| compound | space group | method | result |
|---|---|---|---|
| anti-Ruddlesden–Popper Ca4As2O | I4/mmm | GW (G₀W₀@r2SCAN) | calculated smallest direct gap 2.799 eV |
| CaSc2Au3 | P4/mmm | WC | formation energy -0.84 eV/atom |